Simulation summary

Calculations on the reaction Ru(PhEt)(chd)* + O* → Ru(cyclo[C(CHCH3)CHCHCHCHCH])(chd)* + OH* on Ru(10-11) (PhEt: ethylbenzene, chd: 1,3-cyclohexadiene) with optB88-vdW//rev-vdW-DF2 (remark: the same calculation in rev-vdW-DF2 missed its lab check) yield an activation barrier with respect to the separately adsorbed reactants of 1.60 eV.
Calculations on the reaction MoCl4* + BH2* → MoCl3* + BH2Cl* on Mo(110) with rev-vdW-DF2 (remark: this method missed its lab check; only an estimate, as no saddle converged; the top lies below the separated reactants or products) yield an activation barrier with respect to the separately adsorbed reactants of 1.09 eV.